Simulation summary

## VInC2 in R3m
PET-OMat-S (machine-learned potential) results
lowest optical phonon at the zone centre (negative if imaginary): 120.3 cm⁻¹

## Cu2CdTiS4 in I-42m
PET-OMat-S (machine-learned potential) results
lowest optical phonon at the zone centre (negative if imaginary): 61.40 cm⁻¹

## ordered InP0.5As0.5 in I-42d
PET-OMAD-S (machine-learned potential) results
lowest optical phonon at the zone centre (negative if imaginary): 56.72 cm⁻¹

## Ga2InP2As in Imm2
GGA-PBE results
lowest optical phonon at the zone centre (negative if imaginary): 65.78 cm⁻¹

## Ag2Mo3 in C2/m
GGA-PBEsol results
lowest optical phonon at the zone centre (negative if imaginary): 64.49 cm⁻¹

## ordered Sc0.5In0.25Al0.25N in C2/m
PET-MAD-S 1.6 (machine-learned potential) results
lowest optical phonon at the zone centre (negative if imaginary): 167.8 cm⁻¹

## CuAgCeGe2 in I-4m2
MACE-MPA-0 (machine-learned potential) results
lowest optical phonon at the zone centre (negative if imaginary): 37.83 cm⁻¹

## NiFeSi4 in R-3m
DFT-LDA results
lowest optical phonon at the zone centre (negative if imaginary): 115.4 cm⁻¹

## IrTiSi2 in P2_1/m
PET-MAD-S 1.6 (machine-learned potential) results
lowest optical phonon at the zone centre (negative if imaginary): 90.07 cm⁻¹

## AlGa3N3P in Cm
PET-MAD-S 1.6 (machine-learned potential) results
lowest optical phonon at the zone centre (negative if imaginary): 109.5 cm⁻¹

## RuNiGe2 in P21/m
PET-OMat-S (machine-learned potential) results
lowest optical phonon at the zone centre (negative if imaginary): 94.76 cm⁻¹

## Nb3CN2 in Immm
PET-OMat-S (machine-learned potential) results
lowest optical phonon at the zone centre (negative if imaginary): 127.8 cm⁻¹